At the DFT (r2SCAN) level, an In atom (bonded to 6 O; 2.72 Å from the defect) at interstitial H (charge +1; as a hydroxyl; nearest metals Ga at 2.4 Å, In at 2.7 Å, Ga at 2.8 Å, Zn at 2.9 Å and Ga at 2.9 Å) in amorphous InGaZnO4 of low density (5.53 g/cm³) (remark: not checked against measurements; a learned potential made the glass; without the cell's charged background, about 0.2 eV higher per unit of positive charge; with the core hole its sign may differ) shows an initial-state contribution to the In 1s binding energy shift from the average over In atoms in the defect-free film of 0.10 eV and a ΔE_B(In 1s, initial state) with respect to the same site in the defect-free cell of 0.15 eV.
According to DFT (r2SCAN), an In atom (bonded to 5 O; 3.75 Å from the defect) at an O vacancy holding one H (charge -1; as H on metal; the missing O was bonded to 3 In; nearest metals In at 1.4 Å, In at 2.1 Å, In at 2.3 Å, Zn at 2.9 Å and Zn at 3.3 Å) in amorphous 4:2:3 indium-gallium-zinc oxide (remark: not checked against measurements; a learned potential made the glass; it may ionize in a larger cell; metals trap two of the electrons, and in HSE06 such forms are almost never as stable as charge +1; without the cell's charged background, about 0.2 eV higher per unit of positive charge; with the core hole its sign may differ) has an initial-state contribution to the In 1s binding energy shift from the average over In atoms in the defect-free film of 0.10 eV and a ΔE_B(In 1s, initial state) with respect to the same site in the defect-free cell of -0.04 eV.
At the DFT (r2SCAN) level, an In atom (bonded to 5 O; 3.88 Å from the defect) at interstitial H (charge +1; as a hydroxyl; nearest metals Ga at 2.6 Å, In at 2.6 Å, In at 2.6 Å, In at 3.0 Å and Zn at 3.2 Å) in amorphous 3:1:1 indium-gallium-zinc oxide (remark: not checked against measurements; a learned potential made the glass; without the cell's charged background, about 0.2 eV higher per unit of positive charge; with the core hole its sign may differ) shows an initial-state contribution to the In 1s binding energy shift from the average over In atoms in the defect-free film of -0.02 eV and a ΔE_B(In 1s, initial state) with respect to the same site in the defect-free cell of 0.01 eV.
According to DFT (r2SCAN), an In atom (bonded to 6 O; 3.85 Å from the defect) at interstitial H (charge -1; as a hydroxyl; nearest metals Zn at 2.4 Å, Ga at 2.5 Å, In at 2.7 Å, In at 2.7 Å and In at 2.7 Å) in amorphous 2:1:3 indium-gallium-zinc oxide (remark: not checked against measurements; a learned potential made the glass; metals trap two of the electrons, and in HSE06 such forms are almost never as stable as charge +1; includes a lasting rearrangement of the glass; without the cell's charged background, about 0.2 eV higher per unit of positive charge; with the core hole its sign may differ) has an initial-state contribution to the In 1s binding energy shift from the average over In atoms in the defect-free film of 0.25 eV and a ΔE_B(In 1s, initial state) with respect to the same site in the defect-free cell of 0.19 eV.
At the DFT (r2SCAN) level, an In atom (bonded to 6 O; 2.52 Å from the defect) at interstitial H (charge -1; as a hydroxyl; nearest metals Zn at 2.4 Å, In at 2.5 Å, In at 2.6 Å, In at 2.9 Å and In at 3.1 Å) in amorphous 5:1:3 indium-gallium-zinc oxide (remark: not checked against measurements; a learned potential made the glass; it may ionize in a larger cell; metals trap two of the electrons, and in HSE06 such forms are almost never as stable as charge +1; includes a lasting rearrangement of the glass; without the cell's charged background, about 0.2 eV higher per unit of positive charge; with the core hole its sign may differ) shows an initial-state contribution to the In 1s binding energy shift from the average over In atoms in the defect-free film of -0.16 eV and a ΔE_B(In 1s, initial state) with respect to the same site in the defect-free cell of 0.09 eV.
At the DFT (r2SCAN) level, an In atom (bonded to 5 O; 3.33 Å from the defect) at interstitial H (charge -1; as a hydroxyl; nearest metals In at 2.5 Å, In at 2.6 Å, Zn at 2.6 Å, Zn at 2.8 Å and In at 2.9 Å) in amorphous In-Ga-Zn oxide (In:Ga:Zn = 1:1:2) (remark: not checked against measurements; a learned potential made the glass; metals trap two of the electrons, and in HSE06 such forms are almost never as stable as charge +1; without the cell's charged background, about 0.2 eV higher per unit of positive charge; with the core hole its sign may differ) shows an initial-state contribution to the In 1s binding energy shift from the average over In atoms in the defect-free film of -0.34 eV and a ΔE_B(In 1s, initial state) with respect to the same site in the defect-free cell of 0.00 eV.
According to DFT (r2SCAN), an In atom (bonded to 5 O; 3.79 Å from the defect) at an O vacancy holding two H (charge 0; as two H on metals; the missing O was bonded to 4 In; nearest metals In at 2.1 Å, In at 2.4 Å, In at 2.7 Å, In at 2.8 Å and In at 3.5 Å) in In₂O₃ with an amorphous structure (remark: not checked against measurements; a learned potential made the glass; includes a lasting rearrangement of the glass; with the core hole its sign may differ) has an initial-state contribution to the In 1s binding energy shift from the average over In atoms in the defect-free film of 0.23 eV and a ΔE_B(In 1s, initial state) with respect to the same site in the defect-free cell of 0.08 eV.
At the DFT (r2SCAN) level, an In atom (bonded to 5 O; to 6 O without the defect; 2.66 Å from the defect) at an O vacancy (charge +2; the missing O was bonded to 3 In and 1 Ga; nearest metals In at 2.4 Å, In at 2.4 Å, In at 2.7 Å, Ga at 3.0 Å and Ga at 3.5 Å) in amorphous indium-gallium oxide (3:1 In:Ga) (remark: not checked against measurements; a learned potential made the glass; includes a lasting rearrangement of the glass; without the cell's charged background, about 0.2 eV higher per unit of positive charge; with the core hole its sign may differ) shows an initial-state contribution to the In 1s binding energy shift from the average over In atoms in the defect-free film of 0.17 eV and a ΔE_B(In 1s, initial state) with respect to the same site in the defect-free cell of 0.12 eV.
At the DFT (r2SCAN) level, an In atom (bonded to 6 O; 3.85 Å from the defect) at interstitial H (charge -1; as H on metal; nearest metals In at 1.8 Å, Zn at 2.0 Å, In at 2.8 Å, In at 2.9 Å and Ga at 2.9 Å) in amorphous In-Ga-Zn oxide (In:Ga:Zn = 2:1:1) (remark: not checked against measurements; a learned potential made the glass; usually not the lowest form at this charge; without the cell's charged background, about 0.2 eV higher per unit of positive charge; with the core hole its sign may differ) shows an initial-state contribution to the In 1s binding energy shift from the average over In atoms in the defect-free film of -0.48 eV and a ΔE_B(In 1s, initial state) with respect to the same site in the defect-free cell of -0.04 eV.
According to DFT (r2SCAN), an In atom (bonded to 6 O; 3.92 Å from the defect) at an O vacancy (charge 0; the missing O was bonded to 2 In and 1 Ga; nearest metals In at 1.6 Å, In at 1.8 Å, Ga at 2.8 Å, In at 3.2 Å and In at 3.9 Å) in amorphous 4:1:1 indium-gallium-zinc oxide (remark: not checked against measurements; a learned potential made the glass; includes a lasting rearrangement of the glass; with the core hole its sign may differ) has an initial-state contribution to the In 1s binding energy shift from the average over In atoms in the defect-free film of -0.47 eV and a ΔE_B(In 1s, initial state) with respect to the same site in the defect-free cell of -0.10 eV.
At the DFT (r2SCAN) level, an In atom (neighbours O at 2.05, 2.08, 2.15, 2.17 and 2.25 Å; nearest metal Ga at 3.01 Å; 2.56 Å from the defect) at interstitial H (charge +1; as a hydroxyl; nearest metals In at 2.5 Å, In at 2.6 Å, Ga at 2.6 Å, In at 2.6 Å and In at 2.7 Å) in amorphous indium-gallium oxide (2:1 In:Ga) (remark: not checked against measurements; a learned potential made the glass; without the cell's charged background, about 0.2 eV higher per unit of positive charge; with the core hole its sign may differ) shows an initial-state contribution to the In 1s binding energy shift from the average over In atoms in the defect-free film of 0.34 eV and a ΔE_B(In 1s, initial state) with respect to the same site in the defect-free cell of 0.40 eV.
At the DFT (r2SCAN) level, an In atom (bonded to 6 O; 3.97 Å from the defect) at interstitial H (charge -1; as a hydroxyl; nearest metals In at 2.4 Å, In at 2.5 Å, In at 2.6 Å, In at 2.9 Å and In at 3.1 Å) in amorphous 10:1:1 indium-gallium-zinc oxide (remark: not checked against measurements; a learned potential made the glass; it may ionize in a larger cell; metals trap two of the electrons, and in HSE06 such forms are almost never as stable as charge +1; without the cell's charged background, about 0.2 eV higher per unit of positive charge; with the core hole its sign may differ) shows an initial-state contribution to the In 1s binding energy shift from the average over In atoms in the defect-free film of -0.23 eV and a ΔE_B(In 1s, initial state) with respect to the same site in the defect-free cell of -0.06 eV.
At the DFT (r2SCAN) level, an In atom (bonded to 6 O; 3.94 Å from the defect) at an O vacancy (charge 0; the missing O was bonded to 2 Ga and 1 Zn; nearest metals Ga at 1.4 Å, Ga at 1.7 Å, Zn at 2.0 Å, Zn at 3.0 Å and In at 3.2 Å) in amorphous 2:1:2 indium-gallium-zinc oxide (remark: not checked against measurements; a learned potential made the glass; with the core hole its sign may differ) shows an initial-state contribution to the In 1s binding energy shift from the average over In atoms in the defect-free film of -0.22 eV and a ΔE_B(In 1s, initial state) with respect to the same site in the defect-free cell of -0.06 eV.